DFT results

formula; symmetry; system; method; result
RbMnI3; I4/mcm, #140; -; r²SCAN; "crystallographic density D_x 4.55 g/cm^3; cohesive energy 2.71 eV per atom"
Ca5Pb2S2I10; P3m1; -; r2SCAN+rVV10; atomic volume 36.6 Å³/atom
BeSO4; I-4, #82; -; r2SCAN+rVV10; theoretical energy gap 7.86 eV
Tl2HgBr4; Pbam; -; r2SCAN+rVV10; theoretical smallest valence-to-conduction band separation at the same k-point 2.07 eV
BeB5P3; P-43m, #215; -; GGA-PBE; bulk modulus K 169 GPa
GdYB4C4; P4/m, #83; -; r²SCAN; magnetic moment 0.71 μ_B/atom
Li2PdH2; I4/mmm, #139; -; r²SCAN; H s-projected DOS at the Fermi energy 0.008 per eV per atom of any kind
KAuS2; Pbam, #55; spin-restricted; r²SCAN; theoretical smallest valence-to-conduction band separation at the same k-point 1.40 eV